Simulation summary

K5AuP2 in P63/mmc, Sr on K's site, site 4f at 1/3 2/3 0.05, in the growth that favours it most by r²SCAN+rVV10 with HSE06 band edges -> formation energy with the Fermi level at midgap 0.21 eV